DFT results

1. 4H-SiC (space group P63mc), B on C's site, 4H polytype, charge +1, spin 1, on the quasi-cubic site of C, about Cs symmetry, nucleus: Si with 3 C at 1.86 to 1.89 Å and 1 B at 2.01 Å, 2.01 Å from the atom with the most spin, mean of 2 alike: PBEsol on HSE06 geometries (remark: the ground state is unsure) net spin on the atom (in its Voronoi cell) 0.071 electrons
2. PdCu$_4$ (space group P4$_2$/m), r²SCAN geometry: r2SCAN+SOC product ρλ of resistivity and mean free path (constant mean free path, along a) 10.7 ×10⁻¹⁶ Ω m², product ρλ of resistivity and mean free path (constant mean free path, along c) 8.76 ×10⁻¹⁶ Ω m², product ρλ of resistivity and mean free path (constant mean free path, from the conductivity's mean over directions) 9.95 ×10⁻¹⁶ Ω m²
3. AlN in the flat-layer P6_3/mmc-type hexagonal structure (planarity imposed), 16.7% of cation sites occupied by La, unstressed, disorder represented by a single Al$_{40}$La$_8$N$_{48}$ quasirandom cell: r2SCAN+rVV10 mean Bader charge of Al 2.49 e, mean Bader charge of La 1.79 e, mean Bader charge of N -2.38 e
4. loss of one I atom from adsorbed SiClI to the surface, forming SiCl* and I*, on Si-terminated NiSi$_2$(111): optB88-vdW//rev-vdW-DF2 (remark: not checked against measurements) reaction energy (each species adsorbed separately) -0.20 eV
5. amorphous Al$_2$O$_3$ (7.2 F nm⁻²), reaction Al* + 3 F* + 2 SiH4(g) → Al vacancy + AlH2F(g) + 2 SiH3F(g) at a top Al atom (originally bonded to 2 O and 2 F), 1.11 nm² surface cell: rev-vdW-DF2//r2SCAN+rVV10 (remark: r2SCAN+rVV10 missed its lab check on which materials etch; one patch of a glass that a learned potential made; the surface is metastable, as it has a lower form) overall reaction energy per atom removed 3.84 eV
6. I atom transfer from adsorbed SiI$_3$OH to the Si-terminated (112) surface of tetragonal WSi$_2$, leaving SiI$_2$OH*: optB88-vdW//rev-vdW-DF2 (remark: the same calculation in rev-vdW-DF2 missed its lab check) activation barrier from the adsorbed reactant 0.19 eV, energy of the transition state relative to the gas-phase reactant -0.72 eV
7. monoclinic HfO$_2$ (space group P2$_1$/c), Ta substituting for Hf (TaHf), charge 0, spin 1/2, about C1 symmetry, nucleus: O with 1 Ta at 2.01 Å and 2 Hf at 2.07 to 2.13 Å, 2.01 Å from the atom with the most spin: DD-PBE0 on HSE06 geometries isotropic ¹⁷O hyperfine coupling a 4.29 MHz, axial ¹⁷O hyperfine coupling b (A∥ = a + 2b) -3.04 MHz, quadrupole coupling eQVzz/h of ¹⁷O -1.50 MHz, net spin on the atom (in its Voronoi cell) 0.031 electrons
8. dimerized silicon (100)-(2×1) with one Si–H bond per dimer atom, reaction Si-H* + SiH3(NSi2H6) → Si-SiH3* + disilazane (ligand exchange on a hydrogen-ended surface), 1.18 nm² supercell: transition-state theory on HSE06-D3(BJ)//r2SCAN+rVV10 with a CCSD(T) cluster correction (remark: not checked against measurements) log10 of the rate constant of crossing the barrier in s⁻¹ (from the adsorbed state, 300 °C) -4.3, log10 of the rate constant of crossing the barrier in s⁻¹ (from the adsorbed state, 400 °C) -1.9
9. CF$_2$O/W(110): rev-vdW-DF2 (remark: some starts fell apart, so it may be short-lived) zero-point energy change on adsorption -0.05 eV, net Bader charge on the adsorbate -1.25 e, work function change on adsorption (one adsorbate per 1.14 nm²) 0.25 eV, highest harmonic wavenumber of the adsorbate 953 cm-1
10. O$_2$ interstitial in amorphous In-Zn oxide with a cation ratio of In:Zn = 2:1, at a site beside a void where it rests at charge 0 as a triplet O2 molecule, with O bonded to Zn at 2.18 Å, In at 2.62 Å, and O bonded to In at 2.59 Å, Fermi level at the conduction band minimum, against O2 gas: r2SCAN meta-GGA (remark: a learned potential made the glass; not checked against measurements, and a related check on crystals missed; without dispersion; one site in one model; includes a lasting rearrangement of the glass) formation energy (charge -1) 0.95 eV
11. BC adsorbed on Al-terminated θ-CuAl2(001): RPBE//rev-vdW-DF2 (remark: the same calculation in rev-vdW-DF2 missed its lab check) formation energy (against BH3(g), CH4(g) and H2(g)) 1.31 eV
12. gas-phase reaction [ZnMe(SH)]2 → 2 ZnMe(SH): a collision-limit estimate on ωB97M(2)//PBE0-D3(BJ) (remark: not checked against measurements) log10 of an upper bound on the high-pressure rate constant in s⁻¹ (200 °C) 10.1, log10 of an upper bound on the high-pressure rate constant in s⁻¹ (300 °C) 11.5, log10 of an upper bound on the high-pressure rate constant in s⁻¹ (400 °C) 12.5
13. the gas-phase dissociation AsOF2 → AsF2 + O: PBE0-D3(BJ)//ωB97X-D3(BJ) (remark: not checked against measurements) bond dissociation energy at 0 K 3.36 eV
14. gas-phase reaction SiH3I → SiH2I + H: CCSD(T)//PBE0-D3(BJ) bond dissociation enthalpy at 298 K 375.5 kJ/mol
15. beta-Si$_3$N$_4$ (space group P6$_3$/m), Si vacancy (VSi), N↑ − N↓ equivalent to 0 μB at q = -2 and 1 μB at q = -3: HSE06 hybrid DFT (remark: a lower electronic state was found; one vibration describes it poorly; such barriers missed their lab check, and real ones can be far lower) classical capture barrier from the configuration-coordinate curves (electron capture at charge -2) 0.03 eV, Marcus capture barrier (electron capture at charge -2) 0.00 eV
16. Lu$_2$Ni$_3$Si$_5$ (space group Ibam), r2SCAN cell and atomic positions, with b > a > c: r2SCAN+SOC + Boltzmann transport with a constant mean free path (remark: the same calculation in r2SCAN missed its lab check) apparent carrier density from the size of the mean Hall coefficient at 295 K 0.758 ×10²² cm⁻³, Hall mobility at 295 K per nm of mean free path 3.54 cm²/(V s)
17. gas-phase dissociative electron attachment e⁻ + HfH(NMe2)2 → HfH(NMe2)⁻ + NMe2: PBE0-D3(BJ)//ωB97X-D3(BJ) (remark: not checked against measurements) thermochemical threshold energy at 0 K 3.77 eV
18. amorphous hydrogenated silicon carbonitride (a-SiCN:H) containing 39 at.% hydrogen (Si$_{36}$N$_{22}$C$_{28}$H$_{54}$ model), reaction Si-H + HBr → Si-Br + H2 of one molecule with one Si-H bond, one representative site: d(Si–H) = 1.5 Å, attacked Si neighbors 1 H + 1 N + 2 C, leaving H neighbors 1 Si: rev-vdW-DF2 on r2SCAN+rVV10 geometries (remark: not checked against measurements; the glass is a bond-switching model) energy of the molecule beside the bond before it reacts (relative to the free gas and the empty glass) -0.52 eV
19. vacancy-compensated Ga-doped Pca2₁ ZrO$_2$, Ga on 12.5% of cation sites and vacancies on 3.12% of O sites, (001)-oriented film at 0% biaxial strain, single Zr$_{28}$Ga$_4$O$_{62}$ special quasirandom structure: r2SCAN+rVV10 (remark: the polar phase is strongly distorted) mean Born effective charge of Ga 3.44 e, mean Born effective charge of Zr 5.29 e, mean Born effective charge of O -2.61 e
20. electron-impact cracking of HfF$_2$Cl$_2$ gas to HfF$_2$Cl⁺ + Cl + 2e⁻: PBE0-D3(BJ)//ωB97X-D3(BJ) (remark: not checked against measurements) thermochemical threshold energy at 0 K 13.17 eV
21. gaseous B(SMe)3, name: tris(methanethiolato)borane: r2SCAN-D4//ωB97X-D3(BJ) (remark: not checked against measurements; the ion is at best metastable) adiabatic electron affinity -0.17 eV, anion vertical detachment energy 0.94 eV
22. decomposition SiClI$_3$* → SiClI$_2$* + I* over Ni-terminated δ-Ni$_2$Si(100), indexed with b < a < c: harmonic transition-state theory on optB88-vdW//rev-vdW-DF2 (remark: the same calculation in rev-vdW-DF2 missed its lab check on barriers; the saddle has no imaginary mode on a rigid slab; the barrier may be too low, as DFT didn't follow the whole path; the saddle is mainly another motion than the bond's breaking) log10 of the forward rate constant in s⁻¹ (200 °C) 12.3, log10 of the forward rate constant in s⁻¹ (300 °C) 12.4, log10 of the forward rate constant in s⁻¹ (400 °C) 12.4, log10 of the reaction probability per collision from the gas (300 °C) 0.0
23. pristine Ru(0001), C atom (in C2H5; bonded to 3 H and C) of reacted EtI (split into C2H5 (on Ru) and I (on Ru)), surface concentration Γ = 0.99 nm⁻²: r2SCAN ΔSCF on r2SCAN+rVV10 geometries (remark: its lab check passed, but had no case like this; other products may be lower) core-level C 1s binding energy (from the Fermi level, calibrated to one measured line) 284.37 eV
24. HfZrO4 (space group Cmmm), Sb on Zr's site: DD-RSH-CAM distance from the Sb atom to its nearest neighbour, O (charge +1) 1.98 Å, displacement of the Sb atom from the lattice site (charge +1) 0.01 Å, distance from the Sb atom to its nearest neighbour, O (charge -1) 2.22 Å, displacement of the Sb atom from the lattice site (charge -1) 0.00 Å
25. Ge(100)-(2×1), with one SH and one H on each dimer, and every SH on the same side of the row, etch step (*Ge)2(*GeH)Ge(SH) + HF(g) + HF(g) → (*Ge)2(*GeH)GeF + HF(g) + H2S(g) (HF replacing SH, with a second HF as the proton's relay), at a site where one Ge atom starts bonded to S at 2.26, Ge at 2.45, Ge at 2.46, Ge at 2.50 Å, 1.28 nm² cell: transition-state theory on ωB97M-V//r2SCAN+rVV10 (remark: r2SCAN+rVV10 missed its lab check on barriers; the products lie above the transition state) log10 of the rate constant of crossing the barrier in s⁻¹ (from the adsorbed state, 25 °C) -3.1, log10 of the rate constant of crossing the barrier in s⁻¹ (from the adsorbed state, 250 °C) 3.3, log10 of the rate constant of crossing the barrier in s⁻¹ (from the adsorbed state, 600 °C) 6.7
26. clean NiSi(010) slab (Miller indices referred to the Pnma cell with b shortest), C atom (bonded to O and Co, and to Si of the surface) of intact adsorbed CoCp(CO)2, surface concentration Γ = 0.89 nm⁻²: PBEsol ΔSCF on r2SCAN+rVV10 geometries (remark: not checked against measurements; the thin slab distorts; the surface is metastable, as it has a lower form; partly dissociated, with a bond stretched by over 18%; a bond of the surface opens) core-level C 1s binding-energy shift (relative to C bonded to O and Co in gaseous CoCp(CO)2, after adding the adsorbate-free surface's work function) -2.54 eV
27. exchange reaction HfF$_4$(g) + SiH$_2$Cl$_2$(g) → HfHF$_3$(g) + SiHCl$_2$F(g): ωB97X-D3(BJ) Hf-H distance (new bond in the first product) 1.85 Å, Hf-H Mayer bond order (new bond in the first product) 0.97, Hirshfeld charge on the Hf in the first product 0.96 e, Si-F distance (new bond in the second product) 1.59 Å, Si-F Mayer bond order (new bond in the second product) 1.15, Hirshfeld charge on the Si in the second product 0.43 e
28. α-cristobalite SiO2(101) with 4.9 NH2 per nm², band of the symmetric N-H stretch of weakly hydrogen-bonded NH2 bonded to Si (the higher in wavenumber of 2 such; 3 modes per cell) at the reacting site before the step N-H* + HfCl4 → N-HfCl3* + HCl, 1.6 nm² cell: DFT (PBEsol) (remark: not checked against measurements; one of several forms of this termination) infrared intensity (per cell, field normal to the surface) 0.7 km/mol
29. tantalum atom replacing tungsten in a free-standing 2H-WTe$_2$ monolayer: r2SCAN+rVV10 (remark: such values missed their lab check) transition level above valence band (0/-1) 0.37 eV, transition level below conduction band (0/-1) 0.81 eV, transition level relative to the vacuum level (0/-1) -4.51 eV
30. gaseous CoFCl2, name: dichlorofluorocobalt: ωB97X-D3(BJ) harmonic wavenumber (mode 1 of 6 in ascending order) 111 cm-1, harmonic wavenumber (mode 2 of 6 in ascending order) 130 cm-1, harmonic wavenumber (mode 3 of 6 in ascending order) 144 cm-1, harmonic wavenumber (mode 4 of 6 in ascending order) 411 cm-1, harmonic wavenumber (mode 5 of 6 in ascending order) 477 cm-1, harmonic wavenumber (mode 6 of 6 in ascending order) 716 cm-1
31. NH$_2$/OH/NH-terminated amorphous Si$_2$N$_2$O (1.7, 3.4 and 3.4 groups/nm², respectively), reaction N-H* + MoOCl4 → N-MoOCl3* + HCl, 1.18 nm² supercell: rev-vdW-DF2//r2SCAN+rVV10 (remark: r2SCAN+rVV10 missed its lab check on barriers; a lower path may exist; its edge-sharing tetrahedra may be unusually reactive; its electronic state is in doubt; one patch of a glass that a learned potential made; other bonds change too; the slab has a lower form) activation barrier (from the adsorbed state) 0.83 eV, transition-state energy (relative to the separated reactants) -0.13 eV
32. CH$_3$CH(CH$_3$)NCCH$_3$* on Si-terminated CoSi$_2$(111): r2SCAN+rVV10//rev-vdW-DF2 (remark: the same calculation in rev-vdW-DF2 missed its lab check) formation energy (against CH4(g), NH3(g) and H2(g)) 3.55 eV